Computed values

Boltzmann equation in r2SCAN run on fluoborite (BF3Mg3O3) finished: coherence fraction κC/(κP + κC) at 300 K from r2SCAN BTE calculations = 4.15 %, lattice thermal conductivity anisotropy ratio κ_max/κ_min at 300 K (BTE, r2SCAN) = 2.53, smallest principal value of the lattice thermal conductivity tensor at 300 K from the Boltzmann transport equation with r²SCAN = 8.64 W/m-K, average phonon linewidth-to-frequency ratio at 300 K from the Boltzmann transport equation with r2SCAN = 0.97 %, directionally averaged lattice thermal conductivity κL at 300 K from the r2SCAN phonon BTE = 13.05 W/m-K, average lattice thermal conductivity at 300 K for a grain size of 20 nm (r2SCAN) = 6.15 W/m-K
r²SCAN run on Ti2IrGa3 (P63/mmc) finished: bulk modulus B0 = 160 GPa
Boltzmann equation in the hybrid HSE06 run on manganese sulfate (Cmcm, #63), temperature: 300 finished: mean relative phonon linewidth at 300 K (BTE, HSE06) = 3.60 %, relative weight of the Wigner coherence term in κ_lat at 300 K (BTE with the HSE06 hybrid functional) = 12.00 %
r²SCAN run on AlIn3O6 (R3, #146), temperature: 300 finished: max. principal κL (300 K, BTE, r2SCAN) = 10.42 W/m-K, isotopically pure average lattice thermal conductivity at 300 K (r2SCAN, BTE) = 10.38 W/m-K, fractional four-phonon contribution to the inverse lifetime of heat-carrying phonons at 300 K from Boltzmann transport theory at the r2SCAN level = 3.0 %, phonon mean free path at 50% cumulative lattice thermal conductivity at 300 K (BTE, r2SCAN) = 108.4 nm, r2SCAN-BTE κl ∥ a at 300 K = 10.42 W/m-K, b-axis lattice thermal conductivity at 300 K from the Boltzmann transport equation with r2SCAN = 10.42 W/m-K
r2SCAN+rVV10 run on Ca2CdN2 (I4/mmm, #139) finished: V/N = 16.9 Å³ per atom
an independent-particle absorption spectrum (r2SCAN+rVV10, shifted to HSE06's gap) run on β-TaON (P21/c), gap: HSE06, wavelength: 450, thickness: 500 finished: calculated absorption onset relative to the band gap = 0.32 eV, real part of the complex refractive index at 450 nm = 2.94, birefringence Δn at 450 nm = 0.303
r²SCAN run on Al8CeMn4 (I4/mmm, #139) finished: V/N = 15.8 Å³ per atom
r2SCAN with independent particles and HSE06's gap run on As2Ba2Zn (Ibam, #72) finished: difference in optical absorption threshold between polarizations = 0.13 eV, independent-particle electronic dielectric constant = 9.10, theoretical maximum solar cell efficiency for a film 500 nm thick = 26.2 %, α(589 nm) = 7.99 per μm
r²SCAN run on AlHfTi (P6_3/mmc, #194) finished: V/N = 18.1 Å³ per atom
r²SCAN run on TiNb4C4 (I4/m) finished: V/N = 12.3 Å³ per atom
HSE06, on the structure from r2SCAN run on GdAlO3 perovskite (Pnma) finished: optical dielectric constant = 3.92
r2SCAN+U run on Co3La4O9 (Pnma, #62) finished: G-modulus = 48 GPa, modulus of elasticity in tension = 127 GPa
r2SCANh run on Li4TeO5 (P-1) (remark: without LO-TO splitting) finished: top zone-centre optical mode = 764 cm-1
r²SCAN run on Ca2Ga3Li (Cm, #8) finished: average interband ε2 from 800 to 2500 nm = 20.5, volume-normalized absorption cross-section of a small spherical particle in water, averaged over λ = 700–1350 nm = 5.4 μm² per μm³, volume-normalized absorption cross-section of a small spherical particle in water, averaged over λ = 400–700 nm = 16.4 μm² per μm³
r2SCAN with the coupling to phonons run on AlZn (R-3m, #166) finished: Sommerfeld coefficient γ (r2SCAN, SOC-corrected where applicable) = 1.97 mJ/(mol K²)
r²SCAN run on Ca4N4Si (P2_1/c, #14) finished: bulk modulus B0 = 92 GPa
r2SCAN with independent particles and HSE06's gap, where absorption reaches 1 per μm run on S4Sn3Sr (Pm, #6) finished: photon energy at which the absorption coefficient reaches 1 μm⁻¹ = 1.17 eV
r²SCAN run on AgHg2BS4 (I-4) finished: net magnetization = 0.00 μB/atom
r2SCAN+U run on Fe8MnO16Zn3 (R3m, #160) finished: mass per unit volume = 5.21 g/cm³, decomposition energy (negative if stable) = 0 meV per atom
r²SCAN run on Ca2FeO6Pd (P2_1/c, #14), element: Fe finished: span of ⁵⁷Fe chemical isomer shifts among the iron sites = 0.00 mm/s, ⁵⁷Fe Mössbauer quadrupole splitting ΔEQ = 0.18 mm/s
GGA-PBEsol run on CuPr2Rh2 (Cmce, #64), (130) surface finished: WF = 3.25 eV
r2SCAN+rVV10 run on O12TaY6 (R-3, #148) finished: V/N = 13.4 Å³ per atom
r²SCAN run on Ga11La6O28Ta (C2, #5), (11-2) surface finished: γ_surf = 1.16 J m⁻²
HSE run on GaInTe (Imma, #74) finished: net magnetization = 0.00 μB/atom
r2SCAN+rVV10 run on O6Rb2TeTi (Fm-3m, #225) finished: mass per unit volume = 5.93 g/cm³, decomposition energy (negative if stable) = 81 meV per atom, cohesive energy = 4.68 eV atom⁻¹
G₀W₀@r2SCAN run on Ca3Au2Bi2 (Immm), start: r²SCAN finished: G0W0 quasiparticle lifetime of electrons 2 eV above the Fermi level = 6.2 fs, electron λ_inel (2 eV, G₀W₀) = 2.5 nm, quasihole lifetime at 2 eV from one-shot GW = 2.8 fs, G0W0 hole inelastic mean free path at 2 eV = 1.07 nm, electron λ_inel (5 eV, G₀W₀) = 0.6 nm
HSE run on Hf2N4Zr (Cmcm, #63) finished: calculated band gap = 0.74 eV
r²SCAN run on Ca9O2Pb3 (P-3m1, #164), (10-10) surface, another cut (remark: may be polar) finished: γ_surf = 0.89 J m⁻²
r2SCAN+rVV10 run on Bi2Ga2Sn (I4/mmm, #139) finished: calculated band gap = 0.00 eV
r²SCAN run on As2Ga2Sr (P2/m, #10) finished: calculated direct band gap = 0.59 eV
GGA-PBEsol run on cubic niobium-tin finished: net magnetization = 0.00 μB/atom
r²SCAN run on BaO8V3 (P2_1/m, #11) finished: fraction of the positive contribution to thermal expansion canceled by modes with negative Grüneisen parameters at 300 K (r2SCAN) = 1 %, mean linear thermal expansion coefficient at 300 K within the full quasi-harmonic approximation (r2SCAN) = 10.1 ppm/°C, r2SCAN thermoelastic relaxation strength Δ at 300 K = 7.34 parts per thousand